Calculated properties

With PBEsol, we obtain for Si: the Si(001) surface with 6 O added, structure 4f76a1 an energy referenced to the starting point of -6.91 eV.